First-principles data

Formula  System  Functional  Remark  Result
Si2H6 adsorbed on Rh(111) precovered with 1.3 hfac per nm²  1.57 nm² cell, hfac: hexafluoroacetylacetonate  rev-vdW-DF2  it may split as it lands  intramolecular Si–H bond length of the adsorbed species 1.49 Å; d_Si–Si of the adsorbed species 2.35 Å
SiH4 adsorbed on Si-terminated MnP-type RhSi(011) (axes b < a < c) precovered with 12.6 Si per nm²  1.58 nm² cell  rev-vdW-DF2  the search may have missed a lower arrangement of the layer  intramolecular Si–H bond length of the adsorbed species 1.49 Å